Simulation summary

We ran PBEsol ΔSCF on r2SCAN+rVV10 geometries on a C atom (in a molecule with no bond to the surface; bonded to 2 H and 2 C; one of 2 alike) of intact adsorbed trimethyl(pyrrolidino)silane on OH-terminated amorphous SiO<sub>2</sub> (4.1 OH nm⁻²) (coverage 0.69 per nm²) (remark: its lab check passed, but had no case like this; one small patch, and a learned potential made the glass; the surface is metastable, as it has a lower form; at best metastable, as a reacted form is lower) and found that its C 1s XPS peak position on a binding-energy scale zeroed at the adsorbate-free surface's vacuum level and calibrated with one measured line is 290.16 eV.